Simulation summary

Formula, Symmetry, Case, lab value, Method, Remark, Calculated Eg [eV]
CaAuAgGe₂, No. 119, -, -, PBEsol, -, 0.0
K₂Tl₃InBr₆, No. 5, +1% isotropic strain within the (001) plane, -, B3PW91, -, 3.7
CuC₂N₃, No. 63, +1% isotropic strain within the (010) plane, -, LDA, doubtful: it relaxed to a cell whose proportions differ from the given one's by over 8%, 1.7
NbCuNi₆, No. 65, -, -, WC, -, 0.0
LaAlSeS, No. 6, "(001) plane strained biaxially by +1.6%, remaining dimensions unchanged", -, HISS, -, 1.0
rock-salt NiO, -, -, "band gap 4.0 eV (NaCl type, approximate experimental value)", r2SCAN, not the ground state, 0.8
SrCoO2, P3121, -, -, SCAN+rVV10, -, 0.5
LaFBr2, P63/mmc, +1.5% uniaxial strain along [11-20], -, LDA, -, 3.5